{"compound": "Nb₅Cu", "space_group": "P4/mmm, No. 123", "method": "DFT-PBEsol", "volume [Å³/atom]": 16.5}
{"compound": "Rb2LiIrBr6", "space_group": "P-3m1", "system": "+2.4% biaxial strain in the (11-20) plane", "method": "DFT-PBEsol", "volume [Å³/atom]": 30.7}
{"compound": "Ca₂Rh₃In", "space_group": "R-3m, No. 166", "method": "DFT-r2SCAN", "volume [Å³/atom]": 19.1}
{"compound": "ordered AlP₀.₇₅As₀.₂₅", "space_group": "P-4m2, No. 115", "system": "-1.6% uniaxial strain along [100]", "method": "OFR2", "volume [Å³/atom]": 20.8}
{"compound": "In₂Ga₂STe₃", "space_group": "P3m1, No. 156", "method": "r2SCAN+D3(BJ)", "volume [Å³/atom]": 30.7}
{"compound": "Ag₂GeTe₂S", "space_group": "Cmc2₁, No. 36", "method": "rev-vdW-DF2", "volume [Å³/atom]": 28.9}
{"compound": "BaPt₂Cd", "space_group": "R-3m, No. 166", "method": "PET-OMat-S (machine-learned potential)", "volume [Å³/atom]": 26.8}
{"compound": "LiVCoAl", "space_group": "F-43m", "system": "-2.4% biaxial strain in the (001) plane", "method": "B1WC", "volume [Å³/atom]": 11.0}
{"compound": "RhPt₂Zn", "space_group": "C2/m, No. 12", "method": "BLYP", "volume [Å³/atom]": 15.7}
{"compound": "ordered TiSi₀.₇₅Ge₀.₂₅", "space_group": "Cmmm, No. 65", "method": "DFT-PBEsol", "volume [Å³/atom]": 14.5}
{"compound": "NbW₂Au₃", "space_group": "P4/mmm, No. 123", "method": "PET-OMat-S (machine-learned potential)", "volume [Å³/atom]": 17.0}
{"compound": "NaAg₄Cl₅", "space_group": "I4/mmm, No. 139", "system": "-0.75% uniaxial strain along [001]", "method": "DFT-PBEsol", "volume [Å³/atom]": 20.4}